compound & space group & case & theory & remark & result \\
\hline
bare amorphous HfO2 & - & O atom (in OH; bonded to H, and to Hf of the surface; accepting an H bond from O) of reacted H2O (split into OH (on Hf) and H (on O)), coverage 0.84 per nm² & r²SCAN+rVV10 & one small patch, and a learned potential made the glass; other products may be lower & r(O-H) 0.96 Å; d(O–Hf_surf) 2.02 Å; hydrogen-bond distance to the H of the donor O–H group 1.62 Å; Δz above the uppermost heavy atom of the adsorbate-free surface 0.1 Å \\
fivefold site of ScF3(100) & - & reaction Sc* + N2H4(g) → Sc(N2H4)* at a top Sc atom (originally bonded to 5 F), cell area 1.62 nm² & RPBE//r²SCAN+rVV10 & not checked against measurements; includes a rearrangement of the surface & ΔE_rxn for the ligand-uptake step -1.10 eV \\
CF adsorbed on bare cubic TaN(100), distorted & - & coverage 0.65 per nm², intact & vdW-DF2 & the same calculation in r2SCAN+rVV10 missed its lab check; the clean slab has a lower form in this method; distant slab atoms move, so it may depend on the cell's size; the thin slab distorts; the surface is metastable, as it has a lower form; at best metastable, as a reacted form is lower in r2SCAN+rVV10 & adsorption energy (negative if bound) -3.30 eV \\
non-crystalline In–Ga–Zn oxide with [In]:[Ga]:[Zn] = 3:1:1 & - & In atom (bonded to 5 O and 1 H; to 5 O without the defect; 1.93 Å from the defect) at interstitial H (charge -1; as H on metal; nearest metals In at 1.9 Å, In at 1.9 Å, Ga at 3.2 Å, Ga at 3.3 Å and Ga at 3.3 Å) & r2SCAN meta-GGA & such values missed their lab check, which had only other elements; a learned potential made the glass; usually not the lowest form at this charge & ¹¹⁵In NMR quadrupolar coupling parameter C_Q -158 MHz; electric field gradient asymmetry parameter 0.63 \\
alpha-Al2O3 & R-3c & Zn on Al's site next to interstitial H, charge -1, spin 1/2, about C3 symmetry, nucleus: Zn with 1 H at 1.77 Å and 6 O at 1.99 to 2.15 Å, part of the defect, 1.77 Å from the atom with the most spin & HSE06 hybrid DFT & this charge is never the stable one; the isotropic part lacks core polarization & a_iso(⁶⁷Zn) -10.5 MHz; ⁶⁷Zn anisotropic hyperfine constant b (A∥ = a + 2b) 6.45 MHz \\
isolated Ge atom adsorbed on the bare (10-10) facet of wurtzite ZnO & - & - & transition-state theory on PBEsol with r²SCAN+rVV10's prefactor & the same calculation in r2SCAN+rVV10 missed its lab check on barriers; the adatom is metastable, as it's lower once it enters or rearranges the surface & single-path hopping rate in the second most favorable direction at 25 °C 1.2e-09 s⁻¹; single-path hopping rate in the second most favorable direction at 100 °C 2.2e-05 s⁻¹; single-path hopping rate in the second most favorable direction at 250 °C 1.6 s⁻¹; single-path hopping rate in the second most favorable direction at 400 °C 790 s⁻¹ \\
tetragonal germania & - & Y(Ge) defect, M_tot = 1 μ_B at q = 0, M_tot = 0 μ_B at q = -1 & DD-r²SCAN & the carrier changes its orbital on the way; such barriers missed their lab check, and real ones can be far lower & classical barrier for electron capture at charge state 0 (configuration-coordinate diagram) 1.09 eV \\
fcc Rh symmetric tilt Σ5 (310)/[001] GB with Zr solute & - & area per solute atom of 0.91 nm² & DFT (PBEsol) & only its sign in r2SCAN was checked against measurements & free-surface minus interface segregation energy per solute atom (Rice-Wang, negative = embrittling), with the solute at its as-cleaved surface site 0.48 eV \\
Si–Ge bond oxidation by peracetic acid in water (Si(OH)3–Ge(SiH3)3 cluster model of SiGe) & - & multistep oxidation in 1 M etchant with 3 extra explicit solvent waters & LC-ωPBE-D3(BJ)/SMD//B3LYP-D4 & this method missed its lab check; ωB97M-V's barriers for Ge and SiGe are far above those from measured etch rates & Gibbs free energy of activation ΔG‡ at 25 °C for the greatest climb from the reactants or any previously reached minimum 89.4 kJ/mol; log₁₀(k_TST/s⁻¹) per bond (25 °C, [etchant] = 1 M) -2.9 \\
non-crystalline In–Ga–Zn oxide with [In]:[Ga]:[Zn] = 1:4:1 & - & O atom (bonded to 3 Ga; to 3 Ga and 1 Zn without the defect; 2.56 Å from the defect) at an O vacancy holding one H (charge -1; as H on metal; the missing O was bonded to 1 In, 1 Ga and 1 Zn; nearest metals Ga at 1.7 Å, In at 2.0 Å, Zn at 2.2 Å, Ga at 3.2 Å and Ga at 3.7 Å) & r2SCAN meta-GGA & not checked against measurements; a learned potential made the glass; metals trap two of the electrons, and in HSE06 such forms are almost never as stable as charge +1; without the cell's charged background, about 0.2 eV higher per unit of positive charge; with the core hole its sign may differ & ΔEB(O 1s, initial state) with respect to the pristine-film O average 0.21 eV; initial-state O 1s core-level shift (CLS) from the same atom's binding energy in the pristine structure -0.03 eV \\
the aqueous cleavage of the Si-N bond of Si(NH2)2(OH)-NHSiH3 (a cluster model of silicon nitride) by HF & - & 2 further explicit waters, etchant at 1 mol/L, associative path & ωB97M-V/C-PCM//B3LYP-D4 & this method missed its lab check & ΔG(separated reactants → adduct Int4) at 25 °C -55.5 kJ/mol; G(fifth intermediate, adduct) − G(separated reactants) at 25 °C 3.7 kJ/mol; ΔG(TS6) vs. separated reactants, H transfer, T = 25 °C 0.0 kJ/mol; ΔG(isolated reactants → adduct IM6) at 25 °C -17.3 kJ/mol; ΔG(TS7) vs. separated reactants, Si–N bond breaking, T = 25 °C -9.6 kJ/mol; relative free energy of the product complex (PC) at 25 °C, with the sum of the isolated reactants set to zero -68.0 kJ/mol \\
hydroxylated bixbyite In2O3(111), with 3.4 bridging OH per nm² & - & reaction O-H* + O-In(NMe2)2* → (O)2In(NMe2)* + HNMe2 (later ligand exchange; following O-H* + In(NMe2)3 → O-In(NMe2)2* + HNMe2; the grafted In is bonded to two O of the surface), 1.78 nm² cell & rev-vdW-DF2//r²SCAN+rVV10 & r2SCAN+rVV10 missed its lab check on barriers; other bonds change too; the path ends above the lowest product, and the step's own rise may be far lower & overall barrier height, largest energy difference between any state and a later, higher one, counting desorption 1.93 eV \\
amorphous In-Zn mixed oxide with a molar In-to-Zn ratio of 1:1 & - & O atom (bonded to 1 In and 2 Zn; 3.20 Å from the defect) at interstitial H (charge -1; as H on metal; nearest metals In at 1.8 Å, Zn at 2.6 Å, In at 3.1 Å, Zn at 3.1 Å and Zn at 3.1 Å) & r2SCAN meta-GGA & such values missed their lab check; a learned potential made the glass; usually not the lowest form at this charge & electric quadrupole coupling constant C_Q of the O-17 nucleus 5.14 MHz; electric field gradient asymmetry parameter 0.57 \\
Mo(110)/a-Al2O3/Mo(110) (+6.2 O/nm²) & - & O atom (bonded to 3 Al at 1.74 to 1.93 Å; 2.8 Å from the defect's centre; 3.1 Å into the amorphous Al2O3 from the electrode's outer plane) at H on O's site (1.0 Å outside the electrode's outer plane) in a stack & PBEsol ΔSCF on r²SCAN geometries & atoms' shifts narrowly missed their lab check; one small model of the interface; the stack has a lower, rebuilt form; the oxide's binding energies are probably too high & O 1s BE (vs. EF, calibrated to one measured line) 531.43 eV \\
vapor-phase conversion of IrH2F4 and SiH4 into IrH3F3 and SiH3F by exchange of ligands & - & - & ωB97M-V//ωB97X-D3(BJ) & not checked against measurements; a species has a lower, rearranged form; strong spin-orbit coupling is left out; a species is a high-lying quartet, not what would really form & ΔH_rxn at 298 K -54.2 kJ/mol; Gibbs free energy of the products relative to the reactants at 100 °C and 1 bar -62.5 kJ/mol; Gibbs free energy of the products relative to the reactants at 200 °C and 1 bar -64.4 kJ/mol; Gibbs free energy of the products relative to the reactants at 300 °C and 1 bar -66.2 kJ/mol; Gibbs free energy of the products relative to the reactants at 400 °C and 1 bar -68.0 kJ/mol \\
the reaction 3 Ni(Me-amd)2(g) + SiHCl3(g) → Ni3Si(s) + 6 CH3NCCH2(g) + 6 HCN(g) + 8 H2(g) + 3 HCl(g) & - & Me-amd: N,N'-dimethylacetamidinate & ωB97M(2) with measured sublimation enthalpies and rev-vdW-DF2's formation energy of the solid & the same calculation in ωB97M-V missed its lab check & ΔHr at 298 K 18.12 eV \\
adsorbed acetic acid on the bare (110) surface of copper & - & molecularly adsorbed at 0.93 per nm² & rev-vdW-DF2 & the same calculation in r2SCAN+rVV10 missed its lab check & adsorption energy (negative if bound) -0.72 eV \\
missing O atom with N added, near the boundary of amorphous ZrO2 on amorphous Al2O3 & - & in the amorphous Al2O3, 0.1 Å away from interface 1 & r2SCAN meta-GGA & one site in one model; the glass itself may hold the carrier; the passivant doesn't stay bonded at the defect; includes a wider rearrangement of the stack; an unsure charge correction; its depth differs with its charge; the same calculation in HSE06 missed its lab check & Fermi level above the amorphous ZrO2 VBM at which charge states +5 and +2 have equal formation energy 0.26 eV \\
amorphous In-Ga-Zn oxide (In:Ga:Zn = 1:1:4) & - & Ga atom (bonded to 4 O; 2.73 Å from the defect) at an O vacancy (charge +2; the missing O was bonded to 1 In, 1 Ga and 2 Zn; nearest metals Zn at 2.6 Å, In at 2.6 Å, Ga at 2.7 Å, Zn at 2.8 Å and Ga at 3.2 Å) & LAK on r²SCAN geometries & such values missed their lab check; a learned potential made the glass & gallium-71 quadrupolar coupling C_Q 17.8 MHz \\
gaseous Co(NO) & - & name: nitrosylcobalt & binary-encounter-Bethe (BEB) theory on G0W0 levels//ωB97X-D3(BJ) & not checked against measurements; a ground state's spin is unsure; spin-contaminated; lacks the spin-orbit correction & σ_max (total electron-impact ionization) 7.96 Å²; electron energy at which the ionization cross section peaks 97 eV \\
W-substituted Zn2SnO4 (P4122) (6.25% Sn-site substitution, [W] = 7.7×10²⁰ cm⁻³) & - & periodic charge-neutral doping, pristine r2SCAN lattice constants, SOC not included & r2SCAN meta-GGA & not checked against measurements; the band is ill-defined, so it's taken as rigid; dopant states pin the Fermi level, so the carrier count is an estimate & EF − EC 0.914 eV \\
bilayer of ZrSSe (S-Zr-Se from the bottom) sliding from AbC AcB to AbC BaC stacking & - & atomic planes listed from the bottom, A/B/C for anions and a/b/c for cations & r²SCAN+rVV10 & not checked against measurements & magnitude of the electrostatic potential difference between the vacua on either side of a lone ZrSSe layer on this lattice 0.072 V; change in the electrostatic potential step (top vacuum minus bottom vacuum) -77.9 mV; half the magnitude of the change in 2D out-of-plane polarization on switching 0.345 pC/m; areal interlayer binding energy of the AbC BaC stacked bilayer 16.24 meV Å⁻²; barrier height for sliding out of AbC BaC stacking 13.59 meV per unit cell; sliding barrier per area out of AbC BaC stacking 1.126 meV Å⁻² \\
bare anatase TiO2(101) & - & reaction Ti(tfac)2* + Htfac(g) → Ti(tfac)3* + H* (on O) (tfac = trifluoroacetylacetonate) at a top Ti atom (originally bonded to 5 O), 1.55 nm² cell & HSE06-D3(BJ)//r²SCAN+rVV10 & not checked against measurements; a state may be metastable; crowded by its periodic images & ΔE_rxn for the ligand-uptake step -0.67 eV \\
the aqueous reaction H2O2 + SiCl(OH)2(NHSiH3) → SiH3(NH2) + SiCl(OH)2(OOH) & - & undissociated molecules at 1 mol/L in pure water, no explicit solvent & DLPNO-CCSD(T)/CBS//B3LYP-D4 plus ωB97M-V/SMD solvation & checked against only a few measurements & Gibbs free energy of reaction at 25 °C -5.3 kJ/mol \\
reaction Ti(cyclo[CCHCHCHCHCH])(C6H6)* → Ti(C6H6)* + cyclo[CCHCHCHCHCH]* on Si-terminated TiSi(210) (axes b < c < a) & - & - & harmonic transition-state theory on r²SCAN+rVV10//rev-vdW-DF2 & the same calculation in rev-vdW-DF2 missed its lab check on barriers; an adsorbate's ring lies on the surface, and has nearly left its metal; the saddle has no imaginary mode on a rigid slab & log10(kf/s⁻¹) at 200 °C 8.5; log10(kf/s⁻¹) at 300 °C 9.1; log10(kf/s⁻¹) at 400 °C 9.6 \\
F loss from WOF4* to give WOF3* and F* on the Si-terminated (112) facet of tetragonal-phase WSi2 already carrying 7.2 H adatoms per nm² & - & A = 1.24 nm² & r²SCAN+rVV10//rev-vdW-DF2 & the same calculation in rev-vdW-DF2 missed its lab check on clean surfaces' barriers; the barrier may be too high, as the path starts above the reactants' lowest state; the layer rearranges into a higher form than its reference, and a lower one may exist; it binds differently on the clean surface; the clean surface's value is doubtful & ΔEa,app (covered − clean), with gas-phase reference states 1.03 eV \\
a free-standing (0001) film of 6 cation layers cut from hexagonal (P-3m1) La2O3 & - & indexed on a 3.9 × 3.9 × 6.1 Å cell, 2×2 cell, bare, doped with 1 Sc for La per 53 Å² cell, dopants in the middle layers & r²SCAN on r²SCAN+rVV10 geometries & not checked against measurements & solution energy (taking up bixbyite Sc2O3 and giving off hexagonal La2O3) 0.989 eV per Sc; doping-induced change in vacuum-level offset (absolute value) 0.47 eV \\
monoclinic zirconium dioxide & #14 & Ru(Zr) defect, charge -1, spin 1/2, about C1 symmetry, nucleus: Ru with 6 O at 1.99 to 2.23 Å, part of the defect and with the most spin & r²SCAN on HSE06 geometries & transition-metal guests' couplings missed their lab check; the orbital term is left out, and may be large & isotropic hyperfine coupling constant a_iso for ruthenium-101 88.8 MHz; dipolar hyperfine coupling T of ruthenium-101 (A∥ = a_iso + 2T) 24.5 MHz \\
clean gold (111) surface & - & ordered monolayer of the phosphonic acid C6H7O3P (R-PO(OH)2 → RPO3* + H2, R = phenyl), molecular coverage 3.92 nm⁻², 2 per periodic cell & rev-vdW-DF2 & without the herringbone reconstruction & ⟨N_bonds⟩ (molecule–surface) 3 per molecule; mean bond length between adsorbate O and surface Au 2.14 Å \\
H at an O vacancy site in amorphous In Mg oxide with In and Mg in the atomic ratio 5:1 & - & site mean & r2SCAN meta-GGA & a learned potential made the glass; not checked against measurements; only 6 of 12 sites gave a value; leaves out levels buried in the valence band, so may be too shallow; some of its traps are shallow in r2SCAN, and may ionise in a larger cell & occupied defect-state KS energy minus CBM energy, charge -1 -0.08 eV \\
bond-breaking step CH2CCHNCH* → CH2CCHN* + CH* on the Al/Cu-terminated (101) slab of θ-CuAl2 & - & - & rev-vdW-DF2 & the surface itself rearranges & TS C···N distance (bond cleavage) 2.10 Å; abs(ν_imag) at the TS, rigid slab 142 1/cm; net Bader charge on the adsorbate in the activated complex -3.35 e; ZPVE correction to the forward barrier height -0.12 eV \\
TaSi2 & P6222 & Ir migration by the interstitial mechanism & r2SCAN meta-GGA & - & Bader charge on Ir in the most stable configuration -3.24 e; magnetic moment of Ir in the lowest-energy state 0 μB; defect-induced volume change upon relaxation, lowest-energy state 23.2 Å3; d_min(Ir-Si) in the lowest-energy configuration 2.22 Å; d_min(Ir-Ta) in the lowest-energy configuration 2.75 Å \\